Computed values

At the r²SCAN-D4/SMD//B3LYP-D4 with no outer waters level, the aqueous conversion of [Ge(C6H6O7)(OH)2(H2O)] (trigonal bipyramidal, singlet, ligand bound by 1 alcohol O and 1 carboxyl O, protonated at carboxyl O ×2) to [Ge(C6H7O7)(OH)3] (tetrahedral, singlet, ligand bound by 1 alcohol O, protonated at carboxyl O ×3) (balanced by liquid water; ligand, in any protonation state: citrate) (remark: not checked against measurements) shows a standard-state Gibbs free energy change (25 °C) of 7.0 kJ mol⁻¹.
According to ωB97M-V/SMD//B3LYP-D4 with no outer waters, the aqueous conversion of [Mg(H2O)6]²⁺ (octahedral, singlet) to [Mg(H2O)5]²⁺ (trigonal bipyramidal, singlet) (balancing H2O in the liquid state) (remark: not checked against measurements) has a standard-state Gibbs free energy change (25 °C) of 18.7 kJ mol⁻¹.
At the r²SCAN-D4/SMD//B3LYP-D4 with no outer waters level, the aqueous conversion of [Zn(C3H4N2)2(H2O)4]²⁺ (octahedral, singlet, ligand bound by 2 ring N, protonated at ring N ×2) to [Zn(C3H4N2)2(H2O)3]²⁺ (trigonal bipyramidal, singlet, ligand bound by 2 ring N, protonated at ring N ×2) (balanced by liquid water; ligand, in any protonation state: pyrazole) (remark: not checked against measurements) shows a standard-state Gibbs free energy change (25 °C) of 4.5 kJ mol⁻¹.
At the r²SCAN-D4/SMD//B3LYP-D4 with no outer waters level, the aqueous conversion of [Fe(CN)(H2O)5]²⁺ (octahedral, sextet, ligand bound by 1 C) to [Fe(HCN)(OH)(H2O)5]²⁺ (pentagonal bipyramidal, sextet, ligand bound by 1 N, protonated at C) (balanced by liquid water; ligand, in any protonation state: cyanide) (remark: not checked against measurements) shows a standard-state Gibbs free energy change (25 °C) of 4.5 kJ mol⁻¹.
According to PBE0-D3(BJ)/SMD//B3LYP-D4 with no outer waters, the aqueous conversion of [Ce(HO2)2(H2O)5]²⁺ (distorted tricapped trigonal prismatic, singlet, ligand bound by 2 O and 2 OH, protonated at coordinated O ×2) to [Ce(HO2)2(H2O)4]²⁺ (dodecahedral, singlet, ligand bound by 2 O and 2 OH, protonated at coordinated O ×2) (balanced by liquid water; ligand, in any protonation state: peroxide) (remark: not checked against measurements) has a standard-state Gibbs free energy change (25 °C) of -4.1 kJ mol⁻¹.
According to ωB97M-V/SMD//B3LYP-D4 with 12 explicit outer waters and a learned potential's vibrations, the aqueous conversion of [Zn(C2H8N2)2(H2O)2]²⁺ (octahedral, singlet, ligand bound by 4 amine N) to [Zn(C2H8N2)2]²⁺ (tetrahedral, singlet, ligand bound by 4 amine N) (balanced by liquid water; ligand, in any protonation state: ethylenediamine) (remark: not checked against measurements; unsure by about 10 kJ/mol) has a standard-state Gibbs free energy change (25 °C) of 21.0 kJ mol⁻¹.
At the r²SCAN-D4/SMD//B3LYP-D4 with no outer waters level, the aqueous conversion of [Ca(OH)2(H2O)6] (distorted dodecahedral, singlet) to [Ca(OH)2(H2O)5] (capped trigonal prismatic, singlet) (balancing H2O in the liquid state) (remark: not checked against measurements) shows a standard-state Gibbs free energy change (25 °C) of 6.5 kJ mol⁻¹.
According to r²SCAN-D4/SMD//B3LYP-D4 with no outer waters, the aqueous conversion of [ZrF(OH)4(H2O)]⁻ (distorted octahedral, singlet) to [ZrF(OH)4]⁻ (trigonal bipyramidal, singlet) (balanced by liquid water) (remark: not checked against measurements) has a standard-state Gibbs free energy change (25 °C) of 8.4 kJ mol⁻¹.
At the PBE0-D3(BJ)/SMD//B3LYP-D4 with no outer waters level, the aqueous conversion of [Fe(C2H8N2)2(H2O)2]³⁺ (octahedral, doublet, ligand bound by 4 amine N) to [Fe(C2H8N2)(C2H9N2)(OH)(H2O)2]³⁺ (octahedral, sextet, ligand bound by 3 amine N, protonated at amine N) (balanced by liquid water; ligand, in any protonation state: ethylenediamine) (remark: not checked against measurements) shows a standard-state Gibbs free energy change (25 °C) of -36.9 kJ mol⁻¹.
At the ωB97M-V/SMD//B3LYP-D4 with 12 explicit outer waters and a learned potential's vibrations level, the aqueous conversion of [Hf(NO3)(OH)(H2O)5]²⁺ (dodecahedral, singlet, ligand bound by 2 O) to [Hf(NO3)(OH)(H2O)6]²⁺ (tricapped trigonal prismatic, singlet, ligand bound by 2 O) (balanced by liquid water; ligand, in any protonation state: nitrate) (remark: not checked against measurements; unsure by about 10 kJ/mol) shows a standard-state Gibbs free energy change (25 °C) of 8.0 kJ mol⁻¹.
At the ωB97M-V/SMD//B3LYP-D4 with 12 explicit outer waters and a learned potential's vibrations level, the aqueous conversion of [ZrCl(H2O)7]³⁺ (dodecahedral, singlet) to [ZrCl(H2O)7]³⁺ (square antiprismatic, singlet) (remark: not checked against measurements; unsure by about 10 kJ/mol) shows a standard-state Gibbs free energy change (25 °C) of 27.0 kJ mol⁻¹.
According to ωB97M-V/SMD//B3LYP-D4 with 12 explicit outer waters and a learned potential's vibrations, the aqueous conversion of [WO3(OH)]⁻ (tetrahedral, singlet) to [WO2(OH)3(H2O)]⁻ (octahedral, singlet) (balancing H2O in the liquid state) (remark: not checked against measurements; unsure by about 10 kJ/mol) has a standard-state Gibbs free energy change (25 °C) of 12.0 kJ mol⁻¹.
According to LC-ωPBE-D3(BJ)/SMD//B3LYP-D4 with no outer waters, the aqueous conversion of [AsO2(C2H3O2)(OH)]⁻ (distorted tetrahedral, singlet, ligand bound by 1 carboxyl O) to [AsO(C2H3O2)(OH)3]⁻ (trigonal bipyramidal, singlet, ligand bound by 1 carboxyl O) (balanced by liquid water; ligand, in any protonation state: acetate) (remark: not checked against measurements) has a standard-state Gibbs free energy change (25 °C) of 10.1 kJ mol⁻¹.
At the r²SCAN-D4/SMD//B3LYP-D4 with no outer waters level, the aqueous conversion of [Mg(NH3)(OH)(H2O)4]⁺ (octahedral, singlet) to [Mg(NH3)(OH)(H2O)2]⁺ (tetrahedral, singlet) (balancing H2O in the liquid state) (remark: not checked against measurements) shows a standard-state Gibbs free energy change (25 °C) of 23.0 kJ mol⁻¹.
At the ωB97M-V/SMD//B3LYP-D4 with no outer waters level, the aqueous conversion of [Ge(C6H5O7)(OH)2(H2O)]⁻ (octahedral, singlet, ligand bound by 1 alcohol O and 2 carboxyl O, protonated at carboxyl O) to [Ge(C6H6O7)(OH)3]⁻ (trigonal bipyramidal, singlet, ligand bound by 1 alcohol O and 1 carboxyl O, protonated at carboxyl O ×2) (balanced by liquid water; ligand, in any protonation state: citrate) (remark: not checked against measurements) shows a standard-state Gibbs free energy change (25 °C) of 2.3 kJ mol⁻¹.
According to LC-ωPBE-D3(BJ)/SMD//B3LYP-D4 with no outer waters, the aqueous conversion of [Ni(C6H4O2)(H2O)4] (octahedral, triplet, ligand bound by 2 phenolic O) to [Ni(C6H5O2)(OH)(H2O)4] (octahedral, triplet, ligand bound by 1 phenolic O, protonated at phenolic O) (balanced by liquid water; ligand, in any protonation state: catecholate) (remark: not checked against measurements; a structure keeps a stray imaginary mode) has a standard-state Gibbs free energy change (25 °C) of 35.0 kJ mol⁻¹.